First-principles data

Crystal  Space group  Theory  Bulk modulus [GPa]
LaFeO2(O2)  No. 2  r2SCAN+U  114
kieserite-type CoSeO4·H2O  -  r2SCAN+U  54